formula & space group & system & method & remark & highest zone-center phonon [cm-1] \\
\hline
Hf$_{2}$MoSiC$_{4}$ & P3m1, No. 156 & +2.25% uniaxial strain along [1-100] & DFT-r2SCAN & without LO-TO splitting & 778 \\